Simulation summary

crystal; space group; case; functional; remark; result
zinc-blende InP; F-43m; +0.8% uniaxial strain along [110]; r2SCAN; -; "elastic strain energy 0.471 meV atom⁻¹; longitudinal stress in uniaxial tension (+) or compression (−) 0.730 GPa"
LiAuCa; Imm2, #44; -; PET-OMAD-S (machine-learned potential); -; formation energy -0.5 eV per atom
BiTa2K3O9; P-3m1, #164; -; r²SCAN+D3(BJ)-ATM; -; low-frequency dielectric constant 42
WCuAl4; I4/mmm; -; PET-MAD-S 1.6 (machine-learned potential); -; wavenumber of the lowest-lying optical phonon at the Brillouin zone centre (negative if imaginary) 62.80 1/cm
AlGa2In2Sb5; I-4m2, #119; -; r2SCAN; -; volume 31 A^3/atom
MnP-type PtGe; Pnma, #62; -; AM05; -; DOS near EF (about ±0.4 eV) 0.279 states/eV per atom
RbKAuBi; P21/m; -; r2SCAN; -; volume 37 A^3/atom
Zr3TiSSe7; P3m1, #156; +1% isotropic strain within the (0001) plane; LDA; -; "DOS near EF (about ±0.4 eV) 0.261 states/eV per atom; elastic strain energy 1.831 meV atom⁻¹; average in-plane stress (tensile positive) 1.329 GPa"
RhRuTiGe; F-43m, #216; -; MACE-MPA-0 (machine-learned potential); doubtful: the cell is unstable against strain in DFT; bulk modulus B 230 GPa
Zn2Mg3S5; I-4m2, #119; -; r2SCAN; -; formation energy -1.4 eV per atom
Ni2ZnCa2; Immm, #71; (100)-plane biaxial strain: +1.6%, cell clamped out of plane; PBEsol; without LO-TO splitting; top zone-centre optical mode 214 1/cm
PdMoHf2; P4/mmm, #123; -; PBEsol; -; "C13 116.9 GPa; C33 258.1 GPa; C44 61.69 GPa; direction-averaged Drude plasma frequency 4.691 eV; in-plane Drude plasma frequency 4.923 eV; ħω_p,c 4.189 eV"
Ba3La; P-6m2; -; r2SCAN; -; "(ρλ)_ab 24.90 10⁻¹⁶ Ω m²; ρ0λ along c 32.21 10⁻¹⁶ Ω m²"
Ga2SbAs; I-42d; -; PBEsol; without LO-TO splitting; top zone-centre optical mode 252 1/cm
Sc2Y2CSb2; I4/mmm, #139; -; rVV10; -; volume 23 A^3/atom
Ir2LaB2N; I4/mmm, #139; -; PET-OMAD-S (machine-learned potential); without LO-TO splitting; top zone-centre optical mode 1128 1/cm
AuCuCoSn; P3m1; -; LDA; -; "DOS near EF (about ±0.2 eV) 0.618 states/eV per atom; Fermi-surface average of vF 3.621 10⁵ m/s"
Al2In2Sb3As; R3m, #160; -; MACE-MPA-0 (machine-learned potential); -; "C44 18.16 GPa; Hill-averaged Poisson ratio 0.304; hardness (Vickers, empirical estimate) 3.158 GPa; polycrystalline longitudinal sound velocity 3.929 km s⁻¹; polycrystalline shear wave velocity 2.084 km s⁻¹; θD from the mean sound velocity 220.3 K"
Cu5Ga; Cmmm; +2% biaxial strain in the (001) plane; PBEsol; -; volume 12 A^3/atom
MgCd2S2Te; I-4m2, #119; -; r²SCAN+rVV10; -; electron effective mass 0.16 mₑ
Al4Pd2Cu; Cmmm, #65; -; r2SCAN; -; DOS near EF (about ±0.2 eV) 0.258 states/eV per atom
MnTiF6; Fm-3m; +2% uniaxial strain along [111]; DD-RSH-CAM; -; highest spin magnetic moment among all atomic sites 4.572 μ_B
AgCo2Sc; P4/mmm, #123; -; PET-OMat-S (machine-learned potential); -; volume 15 A^3/atom
ScTaO4; I-4m2; -2.25% uniaxial strain along [001], other dimensions held; PET-OMAD-S (machine-learned potential); without LO-TO splitting; top zone-centre optical mode 678 1/cm